Simulation summary

formula & space group & case & method & remark & result \\
\hline
ZrHfO$_{4}$ & Pc & $\mathrm{Al_{Zr}}$-$\mathrm{Al_{Hf}}$ complex, polar orthorhombic phase, Hf and Zr in alternate (001) planes, charge -1, spin 1/2, about C1 symmetry, nucleus: O with 1 Al at 1.99 Å, 1 Zr at 2.40 Å and 1 Hf at 2.42 Å, with the most spin & HSE06 & this charge is never the stable one & ¹⁷O principal hyperfine coupling constant (smallest in magnitude) 74.6 MHz; intermediate-magnitude principal value of the ¹⁷O hyperfine tensor 74.9 MHz; ¹⁷O principal hyperfine coupling constant (largest in magnitude) -299 MHz; core spin-polarisation contribution to A$_{iso}$(¹⁷O) 107 MHz \\
solid Al2(C4H11OSi)2(CH2SiMe3)4 (C4H11OSi has SMILES C[Si](C)(C)C[O-], CH2SiMe3 has SMILES C[Si](C)(C)[CH2-]) & - & molecular crystal, space group P-1, 2 formula units per primitive cell, hypothetical packing copied from the Ga analogue & rev-vdW-DF2 & this method missed its lab check on differences between like compounds; melting and decomposition are ignored; this method overstates metal-organics' vapor pressures, on average over tenfold; this functional's sublimation energies depend on the pseudopotentials & log10 VP (Pa, 25 °C) -8.7; log10 VP (Pa, 150 °C) -0.1; log10 VP (Pa, 200 °C) 2.0; log10 VP (Pa, 250 °C) 3.7; temperature giving 1 Torr saturation vapor pressure over the solid 476 K \\
interstitial hydrogen near the interface between HfO$_{2}$ and Si(001) & - & 0.2 Å into the Si from interface 1, the upper (001) face of Si against HfO2, bonded to 1 O at charge +1, bonded to 2 Hf at charge -1 & HSE06 & one site in one model; its depth differs with its charge & total spin magnetisation in charge state -1 0.00 μ_B; shortest bond length of the H atom, to Hf, charge state -1 2.018 Å; IAO partial charge on H (charge state -1) -0.33 e \\
Cu3Al & Pmmn & free-standing 0.39 nm thick (010) film, with the a axis shorter than b, 3 atomic layers, both faces Al/Cu-terminated & RPBE on rescaled r2SCAN geometries & - & g(E$_{F}$), electronic density of states per atom at the Fermi level 0.453 states/(eV atom) \\
hydroxylated monoclinic HfO$_{2}$(-111) slab carrying 2.3 bridging and 2.3 terminal OH groups per square nanometer & - & band of the Hf-O stretch of OH bonded to two Hf (one mode per cell) at the reacting site after the step O-MoF5* + H2O → O-MoF4(OH)* + HF (earlier: MoF6 binds at O-H and loses F as HF), 1.3 nm² cell & rev-vdW-DF2 & other bonds also changed, which the equation doesn't show; the product may have lower forms & bond length averaged over the stretching bonds 2.110 Å \\
the aqueous cleavage of the Si-O bond of Si(CH3)(OH)2-OSiH3 (a cluster model of a low-k organosilicate) by HF & - & 2 further explicit waters, etchant at 1 mol/L, associative path & r2SCAN-D4/SMD//B3LYP-D4 & this method missed its lab check & largest free energy barrier at 25 °C measured from the reactants or any preceding minimum 56.8 kJ mol⁻¹; log10(k$_{Eyring}$/s⁻¹) per bond at 25 °C with 1 mol/L etchant 2.8 \\
Ag & Fm-3m & Ru diffusion via vacancies, on Ag's site, paired with a vacancy of Ag & RPBE on r2SCAN geometries & not checked against measurements & activation energy for migration in three dimensions 1.10 eV; highest saddle-point energy for solute jumps, relative to the most stable solute–vacancy pair 1.10 eV; impurity–vacancy binding energy (positive if attractive) 0.01 eV \\
aqueous equilibrium [Pd(H$_{2}$O)$_{4}$]²⁺ + C$_{10}$H$_{12}$N$_{2}$O$_{8}$⁴⁻ ⇌ [Pd(C$_{10}$H$_{12}$N$_{2}$O$_{8}$)]²⁻ + 4 H$_{2}$O & - & ligand, in any protonation state: ethylenediaminetetraacetate & LC-ωPBE-D3(BJ)/SMD//B3LYP-D4 with no outer waters & the same calculation in ωB97M-V/SMD missed its lab check; the method's mean absolute error on like measurements is 10.4 log units & log stability constant (log₁₀ K) at 25 °C 57.5 \\
In-Ga-Zn oxide (amorphous, 2:1:3 metal atomic ratio) & - & O atom (bonded to 1 Ga and 2 Zn; 2.85 Å from the defect) at an O vacancy (charge 0; the missing O was bonded to 1 In, 1 Ga and 1 Zn; nearest metals Ga at 1.7 Å, Zn at 1.7 Å, In at 2.2 Å, In at 3.0 Å and Zn at 3.3 Å) & HSE06 on r2SCAN geometries & such values missed their lab check; a learned potential made the glass & ¹⁷O C_Q -4.06 MHz \\
non-crystalline Ga-Zn oxide of metal composition Ga:Zn = 5:1 & - & O atom (of a hydroxyl; neighbours Ga at 1.87 Å (which has 5 O), Ga at 2.03 Å (4 O); H at 0.970 Å; 0.97 Å from the defect) at interstitial H (charge -1; as a hydroxyl; nearest metals Ga at 2.4 Å, Ga at 2.6 Å, Ga at 2.7 Å, Zn at 3.0 Å and Ga at 3.2 Å) & HSE06 ΔSCF on r2SCAN geometries & a learned potential made the glass; metals trap two of the electrons; without the cell's charged background, about 0.2 eV higher per unit of positive charge & E$_{B}$(O 1s) − ⟨E$_{B}$(O 1s, defect-free film)⟩ 0.49 eV \\
unsupported (100) thin film of fluorite-structured CeO$_{2}$ (Fm-3m) with 6 cation layers & - & in-plane lattice relaxed, with areas as cut, bare & one-shot HSE06 on r2SCAN+rVV10 orbitals and geometries & not checked against measurements & specific surface energy (mean of both faces) 1.31 J m-2; energy referenced to bulk c-fluorite (Fm-3m) 402.9 meV per cation \\
HF$_{2}$⁻ attack on an InCl$_{2}$(H$_{2}$O)-OIn(OH)$_{2}$(H$_{2}$O) cluster representing In$_{2}$O$_{3}$ with In–O bond rupture in aqueous medium & - & 3 further explicit waters, etchant at 1 mol/L, an alternative to the lowest path found, a path on which the metal first binds the new group & ωB97M-V/C-PCM//B3LYP-D4 & this method missed its lab check; the metal has fewer neighbors than in many solids, so may react far more easily than its film; the metal may hold too few waters; ωB97M-V's barriers on metals are below measured ones; forms with a further bridge, which can be much lower, were left out & largest free energy barrier at 25 °C measured from the reactants or any preceding minimum 52.9 kJ mol⁻¹ \\